DFT results

DFT (PBEsol) run on rhombohedral indium gallium aluminum sulfide (In₂GaAlS₆) (R3, #146) finished: energy of formation = -0.70 eV per atom
MACE-MPA-0 (machine-learned potential) run on KLaZrRuO6 (F-43m) finished: energy of formation = -2.51 eV per atom